Formula, Method, Remark, Shortest bond from adsorbate C to surface Ru [Å], Shortest bond from adsorbate O to surface Ru [Å], C-H bond length within the adsorbate [Å], C-O bond length within the adsorbate [Å], O-H bond length within the adsorbate [Å]
Ru(10-11) with adsorbed CHOH, rev-vdW-DF2, "some starts fell apart, so it may be short-lived", 2.06, 2.20, 1.10, 1.48, 0.98